DFT results

compound & symmetry & case & method & remark & result \\
\hline
Ge3Pb11 & R3m & - & r²SCAN & - & density of states within about 0.4 eV of the Fermi level 0.268 states/eV per atom \\
orthorhombic Pt$_{3}$Au$_{6}$ZnHg$_{2}$ & Cmm2 & -2% biaxial strain parallel to (100) & PBEsol & - & density of states within about 0.4 eV of the Fermi level 0.309 states/eV per atom; mean in-plane stress, positive in tension -2.138 GPa \\
orthorhombic Ba$_{2}$Pt$_{2}$SnSbGe$_{4}$ & Amm2 & - & HSE12s+SOC & doubtful: the average over energy may be far from the value at the Fermi level itself, and can even change the other way & density of states within about 0.4 eV of the Fermi level 0.280 states/eV per atom \\
triclinic Mo$_{4}$Ag & P$\bar{1}$ & - & LDA & - & density of states within about 0.4 eV of the Fermi level 0.913 states/eV per atom \\
orthorhombic Zr$_{2}$Ag & Immm & - & MS-PBEl & - & density of states within about 0.4 eV of the Fermi level 0.704 states/eV per atom \\
In3Se2 & C2/m & - & PBEsol & - & density of states within about 0.4 eV of the Fermi level 0.300 states/eV per atom \\
trigonal CrFe$_{2}$Ir$_{9}$ & P$\bar{3}$m1 & - & TM & - & density of states within about 0.4 eV of the Fermi level 0.967 states/eV per atom; spin polarisation near the Fermi level 27.95 %; largest spin moment on one atom 2.830 μB \\
monoclinic NbSnS$_{4}$ & C2/m & - & r²SCAN & - & density of states within about 0.4 eV of the Fermi level 0.350 states/eV per atom \\
tetragonal BaSrLaCa$_{3}$ & I4/mmm & - & AM05 & - & density of states within about 0.4 eV of the Fermi level 1.597 states/eV per atom \\
orthorhombic Y$_{3}$Au$_{3}$Ag$_{3}$Al$_{2}$Ga & Imm2 & under uniaxial strain of +3.6% in the [001] direction & vdW-DF-cx & - & density of states within about 0.4 eV of the Fermi level 0.374 states/eV per atom; energy relative to the unstrained cell 3.451 meV/atom; uniaxial stress, positive in tension 1.452 GPa \\
trigonal Hf$_{5}$S$_{3}$Se$_{5}$Te$_{2}$ & P3m1 & - & SCAN & - & density of states within about 0.4 eV of the Fermi level 0.201 states/eV per atom \\
orthorhombic CoCuZnAl & Cmm2 & - & HSE06 & - & density of states within about 0.4 eV of the Fermi level 0.225 states/eV per atom; spin polarisation near the Fermi level -12.41 %; largest spin moment on one atom 1.602 μB \\
V2Ru3In & P4/mmm & - & PBEsol & - & density of states within about 0.4 eV of the Fermi level 0.980 states/eV per atom; highest zone-centre vibration of the computed cell 276.3 cm⁻¹ \\
orthorhombic EuLaZnIn & Imm2 & - & r²SCAN & - & density of states within about 0.4 eV of the Fermi level 1.682 states/eV per atom; spin polarisation near the Fermi level 68.32 %; highest zone-centre vibration of the computed cell 118.6 cm⁻¹; largest spin moment on one atom 6.952 μB \\
orthorhombic ZrAgAl & Amm2 & - & HSE06 & - & density of states within about 0.4 eV of the Fermi level 0.503 states/eV per atom \\
monoclinic Sr$_{3}$Ca$_{3}$Pt$_{3}$Ag$_{2}$Au & C2 & -1.2% biaxial strain parallel to (100) & HSE06 & - & density of states within about 0.4 eV of the Fermi level 0.340 states/eV per atom; energy relative to the unstrained cell 2.356 meV/atom; mean in-plane stress, positive in tension -1.194 GPa \\
orthorhombic CaZnGa$_{2}$Al & F222 & - & HSE06 & - & density of states within about 0.4 eV of the Fermi level 0.181 states/eV per atom; highest zone-centre vibration of the computed cell 287.1 cm⁻¹ \\
Cu2CdGeTe2Se2 & Fmm2 & - & SG4 & - & density of states within about 0.4 eV of the Fermi level 0.139 states/eV per atom \\
3R-NbS$_{2}$ & - & - & HSE06+D3(BJ) & - & density of states within about 0.4 eV of the Fermi level 0.600 states/eV per atom \\
Zr4TiNbN6 & P3m1 & - & LDA+SOC & - & density of states within about 0.4 eV of the Fermi level 0.365 states/eV per atom \\
Sn2S3 & C2/m & - & optPBE-vdW & - & density of states within about 0.4 eV of the Fermi level 0.448 states/eV per atom \\
orthorhombic Fe$_{2}$BiSbO$_{8}$ & Immm & - & r²SCAN+rVV10 & not the ground state & density of states within about 0.4 eV of the Fermi level 0.082 states/eV per atom; spin polarisation near the Fermi level 80.33 %; largest spin moment on one atom 4.088 μB \\
monoclinic Sc$_{6}$Si$_{2}$GeSe$_{3}$ & C2/m & - & r²SCAN & - & density of states within about 0.4 eV of the Fermi level 0.224 states/eV per atom; highest zone-centre vibration of the computed cell 339.3 cm⁻¹; energy of mixing from Sc2GeSe and Sc2SiSe in the R-3m structure 0.005 meV/atom \\
cubic perovskite BaNbO$_{3}$ & - & - & HSE06 & - & density of states within about 0.4 eV of the Fermi level 0.212 states/eV per atom \\